Calculated properties

r2SCAN predicts that the (Ga_{As} + N_{As}) complex in zinc-blende GaAs (space group F-43m) (minimum-energy configuration at every charge state) (remark: the spin is unsure) has a minimum principal component of the elastic dipole tensor for q = 0 (positive = expansive) of -13.2 eV, an intermediate eigenvalue of the elastic dipole tensor in charge state 0 (positive for lattice expansion) of -12.2 eV and a highest principal component of the elastic dipole tensor, P_max (charge state 0, positive for expansion of the host) of -8.4 eV.

HSE06 predicts that Au on Si's site next to Te on Si's site in diamond cubic Si (space group Fd-3m) (in its lowest form at each charge) has a P_min (q = -1, EF at VBM), lowest principal value of the elastic dipole tensor Pij (P > 0 for expansion) of 8.5 eV, a P2 (principal elastic dipole components ordered P1 ≤ P2 ≤ P3, positive = expansive), q = -1, EF = E_VBM of 10.3 eV and a P_max(q = -1, EF = E_VBM), largest eigenvalue of the elastic dipole tensor (positive = expansion) of 10.3 eV.

r2SCAN predicts that the (Si_{B} + Va_{B}) complex in cubic BN (minimum-energy configuration at every charge state) (remark: not checked against measurements) has a P_min (q = -2, EF at VBM), lowest principal value of the elastic dipole tensor Pij (P > 0 for expansion) of 16.8 eV, a P2 (principal elastic dipole components ordered P1 ≤ P2 ≤ P3, positive = expansive), q = -2, EF = E_VBM of 23.6 eV and a P_max(q = -2, EF = E_VBM), largest eigenvalue of the elastic dipole tensor (positive = expansion) of 26.7 eV.

HSE06 gives the (B_{Si} + Mg_{Si}) complex in alpha-quartz SiO2 (minimum-energy configuration at every charge state) (remark: not checked against measurements) a P_min (q = -1, EF at VBM), lowest principal value of the elastic dipole tensor Pij (P > 0 for expansion) of -4.9 eV, a P2 (principal elastic dipole components ordered P1 ≤ P2 ≤ P3, positive = expansive), q = -1, EF = E_VBM of 5.4 eV and a P_max(q = -1, EF = E_VBM), largest eigenvalue of the elastic dipole tensor (positive = expansion) of 10.1 eV.

HSE06 predicts that the (As_{Si} + Sc_{Si}) complex in 4H-SiC (minimum-energy configuration at every charge state) (remark: not checked against measurements) has a minimum principal component of the elastic dipole tensor for q = 0 (positive = expansive) of 12.4 eV, an intermediate eigenvalue of the elastic dipole tensor in charge state 0 (positive for lattice expansion) of 19.0 eV and a highest principal component of the elastic dipole tensor, P_max (charge state 0, positive for expansion of the host) of 19.0 eV.

r2SCAN predicts that interstitial Fe in MgO (space group Fm-3m) (in the lowest form on its migration path) (remark: a rival form or path lies close; the supercell may bias an open shell's anisotropy; not checked against measurements) has a P_min (q = +2, EF at VBM), lowest principal value of the elastic dipole tensor Pij (P > 0 for expansion) of 14.3 eV, a P2 (principal elastic dipole components ordered P1 ≤ P2 ≤ P3, positive = expansive), q = +2, EF = E_VBM of 30.8 eV and a P_max(q = +2, EF = E_VBM), largest eigenvalue of the elastic dipole tensor (positive = expansion) of 34.2 eV.

r2SCAN gives the (Li_{Zn} + Va_{Se}) complex in zinc-blende ZnSe (minimum-energy configuration at every charge state) (remark: not checked against measurements) a P_min (q = +1, EF at VBM), lowest principal value of the elastic dipole tensor Pij (P > 0 for expansion) of 5.5 eV, a P2 (principal elastic dipole components ordered P1 ≤ P2 ≤ P3, positive = expansive), q = +1, EF = E_VBM of 7.9 eV and a P_max(q = +1, EF = E_VBM), largest eigenvalue of the elastic dipole tensor (positive = expansion) of 7.9 eV.

r2SCAN gives the (Ti_{Si} + Va_{N}) complex in beta-Si3N4 (minimum-energy configuration at every charge state) (remark: not checked against measurements) a P_min (q = +1, EF at VBM), lowest principal value of the elastic dipole tensor Pij (P > 0 for expansion) of -4.0 eV, a P2 (principal elastic dipole components ordered P1 ≤ P2 ≤ P3, positive = expansive), q = +1, EF = E_VBM of 3.2 eV and a P_max(q = +1, EF = E_VBM), largest eigenvalue of the elastic dipole tensor (positive = expansion) of 5.7 eV.

HSEsol gives the (Al_{Ge} + Al_{Ge}) complex in tetragonal GeO2 (minimum-energy configuration at every charge state) (remark: the pair may not be bound; not checked against measurements) a P_min (q = -2, EF at VBM), lowest principal value of the elastic dipole tensor Pij (P > 0 for expansion) of -0.8 eV, a P2 (principal elastic dipole components ordered P1 ≤ P2 ≤ P3, positive = expansive), q = -2, EF = E_VBM of 1.5 eV and a P_max(q = -2, EF = E_VBM), largest eigenvalue of the elastic dipole tensor (positive = expansion) of 1.7 eV.

HSE06 gives Mg on Zr's site next to N on O's site in monoclinic ZrO2 (space group P21/c) (in its lowest form at each charge) (remark: not checked against measurements) a P_min (q = +1, EF at VBM), lowest principal value of the elastic dipole tensor Pij (P > 0 for expansion) of -2.9 eV, a P2 (principal elastic dipole components ordered P1 ≤ P2 ≤ P3, positive = expansive), q = +1, EF = E_VBM of 4.2 eV and a P_max(q = +1, EF = E_VBM), largest eigenvalue of the elastic dipole tensor (positive = expansion) of 9.0 eV.

HSE06 predicts that the (As_{N} + Li_{i}) complex in hexagonal GaN (minimum-energy configuration at every charge state) (remark: the pair may not be bound; not checked against measurements) has a P_min (q = +2, EF at VBM), lowest principal value of the elastic dipole tensor Pij (P > 0 for expansion) of 25.6 eV, a P2 (principal elastic dipole components ordered P1 ≤ P2 ≤ P3, positive = expansive), q = +2, EF = E_VBM of 27.7 eV and a P_max(q = +2, EF = E_VBM), largest eigenvalue of the elastic dipole tensor (positive = expansion) of 30.3 eV.

r2SCAN predicts that the (O_{F} + O_{F}) complex in α-CaF2 (minimum-energy configuration at every charge state) (remark: the supercell may bias an open shell's anisotropy; not checked against measurements) has a P_min (q = +1, EF at VBM), lowest principal value of the elastic dipole tensor Pij (P > 0 for expansion) of 0.8 eV, a P2 (principal elastic dipole components ordered P1 ≤ P2 ≤ P3, positive = expansive), q = +1, EF = E_VBM of 4.0 eV and a P_max(q = +1, EF = E_VBM), largest eigenvalue of the elastic dipole tensor (positive = expansion) of 7.4 eV.

DD-r2SCAN gives the (Ga_{In} + Mo_{In}) complex in bixbyite In2O3 (minimum-energy configuration at every charge state) (remark: not checked against measurements) a P_min (q = +3, EF at VBM), lowest principal value of the elastic dipole tensor Pij (P > 0 for expansion) of -10.5 eV, a P2 (principal elastic dipole components ordered P1 ≤ P2 ≤ P3, positive = expansive), q = +3, EF = E_VBM of -7.0 eV and a P_max(q = +3, EF = E_VBM), largest eigenvalue of the elastic dipole tensor (positive = expansion) of -3.9 eV.

HSE06 gives the (La_{Hf} + Ti_{Hf}) complex in hafnon (HfSiO4) (minimum-energy configuration at every charge state) (remark: the supercell may bias an open shell's anisotropy; not checked against measurements) a P_min (q = +1, EF at VBM), lowest principal value of the elastic dipole tensor Pij (P > 0 for expansion) of 14.7 eV, a P2 (principal elastic dipole components ordered P1 ≤ P2 ≤ P3, positive = expansive), q = +1, EF = E_VBM of 16.3 eV and a P_max(q = +1, EF = E_VBM), largest eigenvalue of the elastic dipole tensor (positive = expansion) of 26.3 eV.

r2SCAN gives the (Va_{Ge} + Va_{Ge}) complex in diamond-cubic Ge (space group Fd-3m) (minimum-energy configuration at every charge state) (remark: the spin is unsure) a minimum principal component of the elastic dipole tensor for q = 0 (positive = expansive) of -17.3 eV, an intermediate eigenvalue of the elastic dipole tensor in charge state 0 (positive for lattice expansion) of -17.3 eV and a highest principal component of the elastic dipole tensor, P_max (charge state 0, positive for expansion of the host) of -1.4 eV.

DD-r2SCAN gives the (Cd_{Ga} + Va_{P}) complex in 3C-GaP (minimum-energy configuration at every charge state) (remark: not checked against measurements) a P_min (q = -1, EF at VBM), lowest principal value of the elastic dipole tensor Pij (P > 0 for expansion) of -12.5 eV, a P2 (principal elastic dipole components ordered P1 ≤ P2 ≤ P3, positive = expansive), q = -1, EF = E_VBM of -8.2 eV and a P_max(q = -1, EF = E_VBM), largest eigenvalue of the elastic dipole tensor (positive = expansion) of 0.1 eV.

HSE06 gives N on O's site next to N on O's site in rhombohedral LaAlO3 (space group R-3c) (in its lowest form at each charge) (remark: rough, as the host's stress is far from linear; the supercell may bias an open shell's anisotropy; not checked against measurements) a P_min (q = +2, EF at VBM), lowest principal value of the elastic dipole tensor Pij (P > 0 for expansion) of 4.4 eV, a P2 (principal elastic dipole components ordered P1 ≤ P2 ≤ P3, positive = expansive), q = +2, EF = E_VBM of 14.8 eV and a P_max(q = +2, EF = E_VBM), largest eigenvalue of the elastic dipole tensor (positive = expansion) of 18.6 eV.

r2SCAN predicts that Mg on Hf's site next to Y on Hf's site in HfO2 (space group Pca21) (in its lowest form at each charge) (remark: the pair may not be bound; not checked against measurements) has a P_min (q = -3, EF at VBM), lowest principal value of the elastic dipole tensor Pij (P > 0 for expansion) of 8.6 eV, a P2 (principal elastic dipole components ordered P1 ≤ P2 ≤ P3, positive = expansive), q = -3, EF = E_VBM of 17.5 eV and a P_max(q = -3, EF = E_VBM), largest eigenvalue of the elastic dipole tensor (positive = expansion) of 19.6 eV.

r2SCAN predicts that the (Cl_{Te} + H_{i}) complex in sphalerite ZnTe (minimum-energy configuration at every charge state) (remark: not checked against measurements) has a minimum principal component of the elastic dipole tensor for q = 0 (positive = expansive) of -5.5 eV, an intermediate eigenvalue of the elastic dipole tensor in charge state 0 (positive for lattice expansion) of -0.5 eV and a highest principal component of the elastic dipole tensor, P_max (charge state 0, positive for expansion of the host) of 3.0 eV.

r2SCAN predicts that the (Ge_{Al} + Zn_{Al}) complex in alpha-Al2O3 (space group R-3c) (minimum-energy configuration at every charge state) (remark: the pair may not be bound; not checked against measurements) has a P_min (q = -2, EF at VBM), lowest principal value of the elastic dipole tensor Pij (P > 0 for expansion) of 11.1 eV, a P2 (principal elastic dipole components ordered P1 ≤ P2 ≤ P3, positive = expansive), q = -2, EF = E_VBM of 37.0 eV and a P_max(q = -2, EF = E_VBM), largest eigenvalue of the elastic dipole tensor (positive = expansion) of 41.3 eV.

HSE06 gives the (Ca_{Ga} + Ga_{i}) complex in β-Ga2O3 (space group C2/m) (minimum-energy configuration at every charge state) (remark: not checked against measurements) a minimum principal component of the elastic dipole tensor for q = 0 (positive = expansive) of 30.6 eV, an intermediate eigenvalue of the elastic dipole tensor in charge state 0 (positive for lattice expansion) of 36.6 eV and a highest principal component of the elastic dipole tensor, P_max (charge state 0, positive for expansion of the host) of 41.4 eV.

DD-r2SCAN gives the (N_{O} + Sc_{Hf}) complex in ZrHfO4 (space group Pc) (ordered alloy, ground-state structure in each charge state) (remark: not checked against measurements) a P_min (q = +2, EF at VBM), lowest principal value of the elastic dipole tensor Pij (P > 0 for expansion) of -1.5 eV, a P2 (principal elastic dipole components ordered P1 ≤ P2 ≤ P3, positive = expansive), q = +2, EF = E_VBM of 5.8 eV and a P_max(q = +2, EF = E_VBM), largest eigenvalue of the elastic dipole tensor (positive = expansion) of 11.5 eV.

r2SCAN gives the point defect Ar_{i} in rutile SnO2 (space group P42/mnm) (at the energy minimum of the migration path) (remark: not checked against measurements) a minimum principal component of the elastic dipole tensor for q = 0 (positive = expansive) of 11.7 eV, an intermediate eigenvalue of the elastic dipole tensor in charge state 0 (positive for lattice expansion) of 18.1 eV and a highest principal component of the elastic dipole tensor, P_max (charge state 0, positive for expansion of the host) of 18.1 eV.

DD-r2SCAN predicts that Mg on In's site next to Sn on In's site in zinc-blende InP (space group F-43m) (in its lowest form at each charge) has a minimum principal component of the elastic dipole tensor for q = 0 (positive = expansive) of -1.2 eV, an intermediate eigenvalue of the elastic dipole tensor in charge state 0 (positive for lattice expansion) of -1.1 eV and a highest principal component of the elastic dipole tensor, P_max (charge state 0, positive for expansion of the host) of -0.9 eV.

r2SCAN gives the (Na_{Zn} + Si_{Zn}) complex in B4 ZnO (minimum-energy configuration at every charge state) (remark: not checked against measurements) a P_min (q = +1, EF at VBM), lowest principal value of the elastic dipole tensor Pij (P > 0 for expansion) of 1.3 eV, a P2 (principal elastic dipole components ordered P1 ≤ P2 ≤ P3, positive = expansive), q = +1, EF = E_VBM of 3.1 eV and a P_max(q = +1, EF = E_VBM), largest eigenvalue of the elastic dipole tensor (positive = expansion) of 5.3 eV.

r2SCAN gives the (S_{N} + Va_{N}) complex in wurtzite AlN (minimum-energy configuration at every charge state) (remark: not checked against measurements) a minimum principal component of the elastic dipole tensor for q = 0 (positive = expansive) of 12.3 eV, an intermediate eigenvalue of the elastic dipole tensor in charge state 0 (positive for lattice expansion) of 13.3 eV and a highest principal component of the elastic dipole tensor, P_max (charge state 0, positive for expansion of the host) of 26.3 eV.

r2SCAN gives the (Ga_{Sb} + Ga_{Sb}) complex in zinc-blende GaSb (space group F-43m) (minimum-energy configuration at every charge state) (remark: the pair may not be bound; not checked against measurements) a P_min (q = -3, EF at VBM), lowest principal value of the elastic dipole tensor Pij (P > 0 for expansion) of -9.8 eV, a P2 (principal elastic dipole components ordered P1 ≤ P2 ≤ P3, positive = expansive), q = -3, EF = E_VBM of -3.9 eV and a P_max(q = -3, EF = E_VBM), largest eigenvalue of the elastic dipole tensor (positive = expansion) of -3.2 eV.

DD-r2SCAN predicts that the (Al_{Si} + Al_{Si}) complex in Si2N2O (space group Cmc21) (minimum-energy configuration at every charge state) (remark: the supercell may bias an open shell's anisotropy; not checked against measurements) has a minimum principal component of the elastic dipole tensor for q = 0 (positive = expansive) of 7.7 eV, an intermediate eigenvalue of the elastic dipole tensor in charge state 0 (positive for lattice expansion) of 12.2 eV and a highest principal component of the elastic dipole tensor, P_max (charge state 0, positive for expansion of the host) of 17.0 eV.